## interstitial H near the interface of amorphous SiO2 on amorphous InGaZnO4 (model 2), 0.9 Å into the amorphous SiO2 from interface 2, bonded to 1 O at charge +1, bonded to 1 Zn at charge -1
r²SCAN results
remark: one site in one model; one charge is only metastable; its depth differs with its charge; the same calculation in HSE06 missed its lab check
transition level above valence band of amorphous InGaZnO4 (+1/0): 4.07 eV
transition level above valence band of amorphous InGaZnO4 (+1/-1): 2.43 eV

## Al on Ga's site with added F near the interface of amorphous Al2O3 on amorphous InGaZnO4, 2.2 Å into the amorphous InGaZnO4 from interface 1
TASK results
remark: one site in one model; a metastable level in HSE06; the glass itself may hold the carrier; the same calculation in HSE06 missed its lab check
transition level above valence band of amorphous InGaZnO4 (+1/0): 0.10 eV